DFT results

Calculations on In₂AuPd (Fm-3m, #225) with r2SCAN+rVV10 yield a cell volume per atom of 18.3 Å³/atom. With DFT-r2SCAN, we obtain for Pd₄As₃Se₅ (R3, #146) a magnetic moment per atom of 0.00 Bohr magnetons per atom. Calculations on a (101) slab of Pd₇MnP₂ (I4/mmm, #139) with DFT-r2SCAN yield a specific surface energy of 1.36 J/m². With r2SCAN+rVV10, we obtain for Al₂S₃ (dialuminum trisulfide) (R-3m, #166) a formation energy of -1.18 eV atom⁻¹. As measured, Al2S3 (P61) has a formation enthalpy of -724 kJ/mol (single crystal, 298 K). With optB86b-vdW, we obtain for Ba2PtGa (R3m) a magnetic moment per atom of 0.00 Bohr magnetons per atom. Calculations on Nd₄GeS₃ (I4/mmm, #139) with r2SCAN+rVV10 (remark: 4f moments left out) yield a magnetic moment per atom of 0.00 Bohr magnetons per atom. With DFT-r2SCAN, we obtain for Ti₈N₈H (F-43m, #216) (NSP calculation) a formation energy of -1.68 eV atom⁻¹. Calculations on BaMgSe₂O₆ (P2₁/c, #14) with derived from HSE06, and from the study of self-trapping (r2SCAN+rVV10, with the carrier's self-interaction removed), with any spin-orbit correction yield a calculated E_g (incl. any SOC shift) − STH level depth of 3.63 eV. With optB86b-vdW, we obtain for Ga8P8PoSe31 (P1) a magnetic moment per atom of 0.00 Bohr magnetons per atom. With DFT-r2SCAN, we obtain for Fe₆MnSi (Cmmm, #65) a calculated band gap of 0.00 eV. With DFT-r2SCAN, we obtain for Ag2PbGeS4 (Ama2) a lowest antisite pair formation energy of 0.66 eV. Calculations on PbAl₇Cu₂₄ (Imm2, #44) with DFT (LDA) yield a B_0 of 162 GPa. With DFT-r2SCAN, we obtain for HfSc₃O₆ (P2₁/m, #11) a formation energy of -3.65 eV atom⁻¹. Calculations on telluronevskite (Bi3TeSe2) (P-3m1) with r2SCAN+rVV10 yield a B_0 of 34 GPa. With r2SCAN+rVV10, we obtain for SrSb₂S₄ (P2₁/c, #14) a cell volume per atom of 25.2 Å³/atom. With r2SCAN+rVV10, we obtain for Y₃SbTe₂ (I4/mmm, #139) a formation energy of -1.53 eV atom⁻¹.